DFT results

We ran transition-state theory on RPBE with r2SCAN+rVV10's prefactor on a lone Al ad-atom on Rh(100) (remark: the same calculation in r2SCAN+rVV10 missed its lab check on barriers) and found that its per-path rate constant for hopping in the lowest-barrier direction at 25 °C is 0.0019 s⁻¹, its per-path rate constant for hopping in the lowest-barrier direction at 100 °C is 2.6 s⁻¹, its per-path rate constant for hopping in the lowest-barrier direction at 250 °C is 9900 s⁻¹ and its per-path rate constant for hopping in the lowest-barrier direction at 400 °C is 950000 s⁻¹. When the surface reaction HCOOH* → HCO* + OH* on Ru(0001) precovered with 1.3 (Cp)/nm² (slab area 1.59 × 10⁻¹⁴ cm² per cell) is calculated with rev-vdW-DF2 (remark: this method missed its lab check on clean surfaces' barriers; the clean surface's cell may differ in width), the transition-state destabilisation relative to the clean surface, both energies referenced to the gas (positive = less stable) is -0.04 eV. We ran r2SCAN on r2SCAN+rVV10 geometries on a surface Al atom (bonded to 5 O; 3.0 Å below the adsorbate-free surface's top heavy atom) beside reacted ZnEt2 (split into C2H5Zn (on O) and C2H5 (on Al)) on bare a-Al₂O₃ (0.90 nm⁻² coverage) (remark: one small patch, and a learned potential made the glass; other products may be lower) and found that its Al Bader charge (ground state) is 2.50 e and its Bader charge of Al with the core hole (hole charge included) is 2.92 e. When AlEt3 adsorbed on bare GaAs(110) (molecularly adsorbed at 0.74 per nm²) is calculated with HSE06-D3//r2SCAN+rVV10 (remark: the same calculation in r2SCAN+rVV10 missed its lab check; partly dissociated, with a bond stretched by over 18%; counts from the monomer, though the vapour can be largely dimers), the electronic adsorption energy ΔE_ads, exothermic negative is -1.82 eV. When the aqueous AlCl₂(H₂O)-NHAl(OH)₂(H₂O) + HF + H₃O⁺ reaction (Al–N cleavage, AlN cluster model) (pathway with the new ligand coordinating to the metal first, 3 additional explicit waters, preformed etchant complex at 1 mol/L) is calculated with ωB97M-V/SMD//B3LYP-D4 (remark: this method missed its lab check; the metal has fewer neighbors than in many solids, so may react far more easily than its film; the metal may hold too few waters; ωB97M-V's barriers on metals are below measured ones; forms with a further bridge, which can be much lower, were left out), the gas-phase electronic term ΔE‡_gas of the Gibbs energy of activation at 25 °C is 83.0 kJ/mol, the solvation part of ΔG_act (continuum model, T = 25 °C) is -13.3 kJ/mol, the ΔZPE term of the free-energy barrier ΔG‡ at 25 °C is -8.4 kJ/mol, the thermal enthalpy contribution to the Gibbs free energy of activation at 25 °C is 1.1 kJ/mol and the entropy term (-TΔS) of the free energy barrier at 25 °C is -3.0 kJ/mol. When the N–Sc complex (Nᵢ–Sc_Al) in AlN (charge 0, spin 1/2, about Cs symmetry, nucleus: N with 4 Al at 1.87 to 1.90 Å, 2.74 Å from the atom with the most spin, mean of 2 alike) is calculated with PBEsol on HSE06 geometries (remark: the sign means little, as η is near 1), the quadrupolar coupling constant C_Q for nitrogen-14 is 0.25 MHz. We ran HSE on Ag on Zr's site in monoclinic ZrO2 (P21/c) (net spin 0 μB at charge +1 and 1 μB at charge 0) (remark: the same atoms are lower as another defect; the spin is unsure; one charge is never the lowest (negative U); one vibration describes it poorly; such values missed their lab check) and found that its ħω_eff, charge state q = +1, along the +1/0 configuration coordinate is 88 meV, its S_HR in charge state 0, from the geometry of charge state +1 is 37 and its ħω_eff, charge state q = 0, along the +1/0 configuration coordinate is 30 meV. When a Ga atom (bonded to 6 O; 2.79 Å from the defect) at interstitial H (charge +1; as a hydroxyl; nearest metals Ga at 2.5 Å, Zn at 2.6 Å, Zn at 2.7 Å, Ga at 2.8 Å and Zn at 3.0 Å) in amorphous gallium-zinc oxide (1:2 Ga:Zn) is calculated with HSE06 on r2SCAN geometries (remark: such values missed their lab check; a learned potential made the glass; includes a lasting rearrangement of the glass), the gallium-71 quadrupolar coupling C_Q is 9.6 MHz. When the Se–Pt complex (SeSi–PtSi) in Si (M_tot = 1 μ_B at q = +1, M_tot = 2 μ_B at q = 0) is calculated with HSE06 + one-dimensional multiphonon theory (remark: the spin is unsure; from an extrapolated curve; other routes probably dominate; such values missed their lab check badly, and real capture can be far faster), the direct MPE electron capture cross section at 300 K (initial charge +1) is 1.1e-16 cm², the direct MPE electron capture cross section at 150 K (initial charge +1) is 1.2e-17 cm², the direct MPE electron capture cross section at 450 K (initial charge +1) is 3.6e-16 cm², the direct multiphonon electron capture coefficient at 300 K for the defect in charge state +1 is 2.2e-09 cm³/s, the E_σ for electron capture near 300 K, initial charge state q = +1 is 0.08 eV and the direct NMP hole capture cross section, 300 K, charge state 0 is 7.1e-22 cm². When the aqueous oxidation of the Si-H bond of Si-H at a corner of a ten-atom cage cut from silicon and capped with H, as on a (111) face (a cluster model of silicon) by peracetic acid (3 further explicit waters, etchant at 1 mol/L, an alternative to the lowest path found, multistep oxidation) is calculated with r2SCAN-D4/SMD//B3LYP-D4 (remark: this method missed its lab check), the largest free energy barrier at 25 °C measured from the reactants or any preceding minimum is 112.3 kJ/mol. When a Hf atom (bonded to 4 N, and to O of the surface) of intact adsorbed Hf(NEtMe)4 on MgO(100) (clean surface) (0.71 nm⁻² coverage) is calculated with HSE06 ΔSCF on r2SCAN+rVV10 geometries (remark: not checked against measurements; less sure for a transition metal in a compound), the Hf 4f7/2 binding energy shift relative to Hf bonded to 4 N in gas-phase Hf(NEtMe)4 is -0.01 eV. We ran r2SCAN+rVV10 on the band of the bend of NH bonded to two Si (one mode per cell) at the reacting site after the step N-H* + N-HfCl3* → (N)2HfCl2* + HCl (earlier: HfCl4 binds at N-H and loses Cl as HCl) on β-Si₃N₄(0001) covered with NH₂ (6.0 nm⁻²) and NH (6.0 nm⁻²) (computational cell 1.5 nm² in area) (remark: such values missed their lab check in r2SCAN+rVV10; the product may have lower forms) and found that its harmonic vibrational frequency is 1192 cm-1 and its harmonic freq. (deuterated, H → D) is 1018 cm-1. We ran r²SCAN on an O atom (bonded to 4 In; 2.95 Å from the defect) at an O vacancy (charge 0; the missing O was bonded to 4 In; nearest metals In at 1.8 Å, In at 1.9 Å, In at 1.9 Å, In at 3.6 Å and In at 3.7 Å) in amorphous In-Ga-Zn-O (In:Ga:Zn = 5:1:3) (remark: not checked against measurements; a learned potential made the glass; with the core hole its sign may differ) and found that its initial-state O 1s core-level binding energy shift relative to the O average in the defect-free film is 0.24 eV and its O 1s BE shift (initial state only, same atom, defective minus pristine) is 0.04 eV. We ran PBEsol on HSE06 geometries on an Y substitutional on Zr (YZr) in HfZrO₄ (Pc) (polar orthorhombic phase, Hf and Zr in alternate (001) planes, charge 0, spin 1/2, about C1 symmetry, nucleus: Zr with 7 O at 1.98 to 2.27 Å, 3.12 Å from the atom with the most spin) (remark: a lower, rearranged state exists; the isotropic part lacks core polarization) and found that its ⁹¹Zr anisotropic hyperfine coupling constant b (A∥ = a + 2b) is -0.44 MHz. When a Hf atom (bonded to 4 O, and to O of the surface) of intact adsorbed Hf(OMe)4 on non-crystalline Si₂N₂O with 1.7 NH₂, 3.4 OH and 3.4 NH terminations per nm² (0.85 nm⁻² coverage) is calculated with HSE06 ΔSCF on r2SCAN+rVV10 geometries (remark: its lab check passed, but had no case like this; one small patch, and a learned potential made the glass; the surface is metastable, as it has a lower form; its calibration, in a metal, may not carry over; less sure for a transition metal in a compound), the Hf 4f7/2 core-level binding energy (CLBE, from the surface's pre-adsorption vacuum level, aligned to one measured peak) is 21.27 eV. We ran r²SCAN on an O atom (bonded to 4 Zn; 3.68 Å from the defect) at interstitial H (charge -1; as a hydroxyl; nearest metals Zn at 2.2 Å, Zn at 2.4 Å, Zn at 2.5 Å, Zn at 2.5 Å and Zn at 2.6 Å) in amorphous indium-zinc oxide (1:2 In:Zn) (remark: such values missed their lab check; a learned potential made the glass; it may ionize in a larger cell; metals trap two of the electrons, and in HSE06 such forms are almost never as stable as charge +1; includes a lasting rearrangement of the glass) and found that its ¹⁷O quadrupole coupling C_Q (eQV_zz/h) is -3.58 MHz and its asymmetry η_Q of the quadrupole coupling tensor is 0.34. When the aqueous etch step in which the Si-O bond of the Al-silicate cluster Si(OH)₃-OAl(OH)₂(H₂O) is acid-hydrolyzed with H₃O⁺ (explicit solvation by 3 further H2O, 1 mol dm⁻³ etchant, by an associative mechanism) is calculated with LC-ωPBE-D3(BJ)/SMD//B3LYP-D4 (remark: this method missed its lab check; the change with temperature is unreliable; the metal has fewer neighbors than in many solids, so may react far more easily than its film; the metal may hold too few waters; forms with a further bridge, which can be much lower, were left out), the log10 of the per-bond transition state theory rate in s⁻¹ at 80 °C in 1 M etchant is 2.6 and the log10 of the per-bond transition state theory rate in s⁻¹ at 160 °C in 1 M etchant is 3.4. When a B substitutional on O (BO) in ZnO (1E20 defects/cm3 of charge +3, B shifted off its lattice site (interstitial-like, adjacent vacancy), phonon scattering by carriers not included) is calculated with PBEsol (partly with r2SCAN force constants) + T-matrix and Boltzmann transport (remark: the same calculation in r2SCAN missed its lab check on dopants that give free carriers; the defect's scattering is probably a little low; from a small supercell, whose images affect the defect strongly; the force constants are rough), the mode-averaged phonon-defect scattering rate at 1.5 THz with only the interatomic force constants (IFCs) perturbed is 83 ns⁻¹, the mode-averaged phonon-defect scattering rate at 2 THz with only the interatomic force constants (IFCs) perturbed is 130 ns⁻¹, the mode-averaged phonon-defect scattering rate at 3 THz with only the interatomic force constants (IFCs) perturbed is 160 ns⁻¹ and the mode-averaged phonon-defect scattering rate at 4 THz with only the interatomic force constants (IFCs) perturbed is 160 ns⁻¹. When NH₂-functionalized reconstructed α-cristobalite SiO₂(101) after adsorbing 4.9 HF per square nanometre (periodic surface cell, 1.63 nm² in area) is calculated with r2SCAN+rVV10 (remark: the surface is metastable, as it has a lower form), the q_N from Bader analysis before modification, averaged over surface N that will bond to 2 added H is -1.61 e and the ⟨q_Bader⟩ after modification, surface N coordinated by 2 added H is -1.19 e. When an N atom (bonded to 2 C and Si; one of 3 alike) of intact adsorbed SiH(NMe2)3 on bare C54-TiSi2(001) (coverage 0.64 per nm²) is calculated with RPBE ΔSCF on r2SCAN+rVV10 geometries (remark: not checked against measurements; the thin slab distorts; the surface is metastable, as it has a lower form; the hole is probably overscreened in this small cell), the ΔBE(N 1s) vs. N bonded to 2 C and Si in SiH(NMe2)3(g) (adsorbate-free surface work function added) is -0.62 eV. When the Si–Si bond-breaking reaction of NH₄⁺/F⁻ with SiH₂(OH)-SiH₃, a cluster model for silicon, in water (with 3 extra water molecules treated explicitly, 1 mol L⁻¹ preassembled etchant, via an associative pathway) is calculated with ωB97M-V/SMD//B3LYP-D4 (remark: this method missed its lab check), the gas-phase electronic term ΔE‡_gas of the Gibbs energy of activation at 25 °C is 2.6 kJ/mol, the solvation part of ΔG_act (continuum model, T = 25 °C) is -3.9 kJ/mol, the ΔZPE term of the free-energy barrier ΔG‡ at 25 °C is 6.2 kJ/mol, the thermal enthalpy contribution to the Gibbs free energy of activation at 25 °C is -0.3 kJ/mol and the entropy term (-TΔS) of the free energy barrier at 25 °C is 51.1 kJ/mol. We ran B3LYP-D4/C-PCM on the second transition state in the aqueous cleavage of the Si-Si bond of SiH3-SiH3 (a cluster model of silicon) by HF (4 further explicit waters, etchant at 1 mol/L, associative path; at this point: Si-Si breaks and H transfer) (remark: a structure keeps a stray imaginary mode) and found that its interatomic distance r(Si-Si) for the bond to the departing group is 3.275 angstrom and its imaginary frequency magnitude is 304 cm-1. We ran r2SCAN+rVV10 on the band of the twist of CH2 bonded to C and Ga (mixed with the rock of CH3 bonded to C; the higher in wavenumber of 2 such; one mode per cell) at the reacting site after the step O-H* + GaEt3 → O-GaEt2* + C2H6 on HfO₂(-111) (monoclinic, hydroxylated, terminal OH 2.3/nm², bridging OH 2.3/nm²) (computational cell 1.3 nm² in area) (remark: such values missed their lab check in r2SCAN+rVV10; the product may have lower forms) and found that its harmonic vibrational frequency is 1253 cm-1 and its harmonic freq. (deuterated, H → D) is 974 cm-1. We ran HSE on Cr at a substitutional site (CrC) in C (Fd-3m) (charge -1, spin 1/2, about D2d symmetry, nucleus: C with 3 C at 1.50 Å and 1 Cr at 1.78 Å, 1.78 Å from the atom with the most spin, mean of 4 alike) and found that its smallest-magnitude principal value of the ¹³C hyperfine tensor is -16.4 MHz, its middle principal component of the carbon-13 HFC tensor (ordered by magnitude) is -18.0 MHz, its A(¹³C) principal value (largest in magnitude) is -18.0 MHz and its core-polarization contribution to the ¹³C isotropic hyperfine coupling constant is 4.15 MHz. When ZnSe (F-43m) with 6.25% of the Se atoms replaced by P (1.4×10²¹ cm⁻³) (non-SOC calculation, ordered array of neutral impurities, host at its undoped r2SCAN lattice constants) is calculated with TASK on r2SCAN geometries (remark: not checked against measurements), the cell volume times rms matrix element of the dopant potential between valence states separated by 0.78 Å⁻¹ and lying 0.21 eV from the band edge is 110 eV Å³. We ran transition-state theory on r2SCAN+rVV10 with PBEsol's prefactor on a single Bi adatom at an A step (with a square microfacet) of Pt(111) (remark: this method missed its lab check on barriers; the slab's magnetism may be an artefact) and found that its interlayer mass-transport rate per path, hopping mechanism, downward, at 25 °C is 430 s⁻¹, its interlayer mass-transport rate per path, hopping mechanism, downward, at 100 °C is 36000 s⁻¹, its interlayer mass-transport rate per path, hopping mechanism, downward, at 250 °C is 5.4e+06 s⁻¹ and its interlayer mass-transport rate per path, hopping mechanism, downward, at 400 °C is 8.8e+07 s⁻¹. We ran r2SCAN-D4//ωB97X-D3(BJ) on the gas-phase oxygen atom transfer (OAT) reaction of Pt(CH₃)₂(CO)₂ with N₂O forming PtO(CH₃)₂(CO)₂ and N₂ (remark: the same calculation in ωB97M-V missed its lab check on activation energies; a far lower saddle may exist) and found that its ΔH‡(298 K) relative to separated reactants on the singlet surface is 218.9 kJ/mol. We ran ωB97X-D3(BJ) on the gas-phase insertion Pt(MeCp)(CH3)3 + GeH2 → Pt(GeH2CH3)(MeCp)(CH3)2 and found that its product Pt-C distance for the bond that was broken is 3.56 angstrom, its BO_Mayer(Pt–C) of the broken bond in the product is 0.00, its length of the newly formed Pt–Ge bond in the product is 2.37 angstrom, its Mayer bond index for the Pt-Ge bond formed in the product is 0.85, its length of the newly formed Ge–C bond in the product is 1.96 angstrom and its Mayer bond index for the Ge-C bond formed in the product is 1.06. We ran r²SCAN on O_i at the B-terminated core of the 90° Shockley partial in BAs (F-43m) (Burgers vector 1/6⟨112⟩, line along ⟨110⟩, glide plane (111), core structure: glide set, with the double-period reconstruction, one defect per 13.5 Å of line) and found that its nearest-neighbor distance of O at the dislocation core, charge state 0 is 1.37 angstrom, its Loewdin partial charge of the oxygen atom at the dislocation core, for overall defect charge 0 is -0.44 e, its lowest-energy site to core center distance (q = 0) is 1.4 angstrom and its excess Voronoi volume, in the undecorated dislocation core, of the lowest-energy site for defect charge 0 is -0.8 %. When Sr,Ta co-doped antipolar orthorhombic Pbca Hf₀.₅Zr₀.₅O₂ with 6.25% Sr and 12.5% Ta on the cation sites (no applied stress, one SQS realization with cell contents Hf₁₃Zr₁₃Ta₄Sr₂O₆₄) is calculated with r2SCAN+rVV10 (remark: not checked against measurements), the smallest of the three pseudocubic lattice parameters is 5.026 angstrom, the b_pc (a_pc ≤ b_pc ≤ c_pc) is 5.081 angstrom and the largest pseudocubic lattice parameter is 5.254 angstrom. When an O atom (bonded to 1 N at 1.48 Å and 2 Hf at 2.35 to 2.40 Å; 1.5 Å from the defect's centre; 0.4 Å into the amorphous HfO2 from the interface at the N face (000-1) of GaN) at an N dangling bond (backed by three Ga) (charge +1; 0.9 Å into the GaN from the interface at the N face (000-1) of GaN) in a stack of HfO₂/GaN(0001) is calculated with r2SCAN ΔSCF on HSE06 geometries (remark: atoms' shifts narrowly missed their lab check; one small model of the interface; the defect has rebonded away from its first site), the change in the same atom's O 1s binding energy on introducing the defect is 1.58 eV. When a free-standing (100) film of 6 cation layers cut from polar orthorhombic (Pca21) ZrO2 (polar axis c, 1×2 cell, bare, doped with 1 Al for Zr and 1 F for O per 51 Å² cell, dopants in the middle layers) is calculated with r2SCAN+rVV10 (remark: not checked against measurements; the doped film is only metastable; the k-mesh can miss a band edge), the ionization energy of the surface with the higher vacuum level is 7.59 eV, the ionisation energy on the lower-vacuum-level side is 7.54 eV, the χ (face with higher E_vac) is 3.57 eV, the lower-vacuum-level-side electron affinity is 3.52 eV and the computed band gap (counting any surface states) is 4.02 eV.